Computed values

According to r2SCAN meta-GGA, TiVCr [I4mm] has a volume-normalized absorption cross section of a small nanosphere in water (400–700 nm) of 9.8 μm²/μm³ and a volume-normalized absorption cross section of a small nanosphere in water (700–1350 nm) of 4.5 μm²/μm³.